{"compound": "rutile ZnF2", "space_group": "P42/mnm", "method": "PET-OMAD, harmonic, on a structure that the potential relaxed and DFT didn't", "remark": "without LO-TO splitting", "highest zone-center phonon [cm-1]": 502, "measured": "highest zone-centre phonon 522 cm⁻¹ (rutile, B2g Raman)"}
{"compound": "stannite-type SnCoCu2S4", "method": "PBE+U", "remark": "without LO-TO splitting", "highest zone-center phonon [cm-1]": 325}